First-principles data

formula & space group & system & functional & remark & result \\
\hline
trigonal RhBaAsO6 & P312 & - & HSE06 & without LO-TO splitting & ω_max(Γ) 723 cm^-1 \\
cubic CuLaAg2 & F-43m & - & LDA & - & volume 19.7 A^3/atom \\
orthorhombic CuIrZr & Cmcm & at a pressure of 10 GPa & HSE06 & without LO-TO splitting & ω_max(Γ) 256 cm^-1 \\
rhombohedral H3SBr & R3m & +1.5% [1-100] uniaxial strain & r2SCAN+D3(BJ) & doubtful: it relaxed to a cell whose proportions differ from the given one's by over 8% & elastic strain energy 0.249 meV atom⁻¹; uniaxial stress (tension positive) 0.360 GPa \\